formula, symmetry, case, functional, E_form [eV]
PdCu3, P63/mmc, "neutral H interstitial, 24-atom cell, Pd-rich", DFT (PBEsol), 0.01
Li2MgZnN2, R3m, "neutral Zn-on-N antisite (next to 4 Li, 3 Mg and 1 Zn), 24-atom cell, from the pure elements", MACE-MPA-0 (machine-learned potential), 4.50
AlInNSb, "P3m1, No. 156", "neutral v_N, 36-atom host supercell, chemical potentials taken from the elemental phases", DFT (r2SCAN), 0.64
Ca2Rh3Zn, "R-3m, No. 166", "neutral v_Ca, 24-atom host supercell, chemical potentials taken from the elemental phases", r2SCAN+D3(BJ)-ATM, 2.90